DFT results

Formula & Space group & Method & Remark & Alloy formation enthalpy from the Pm$\bar{3}$m parent compounds Ti$_3$Sn and Zr$_3$Sn [meV per atom] \\
\hline
ZrTi5Sn2 & I4/mmm & HISS & doubtful: the cell and its end members may not have kept one structure & 30.12 \\
Zr$_2$TiSn & No. 123 & r2SCAN & doubtful: the cell and its end members may not have kept one structure & 20.41 \\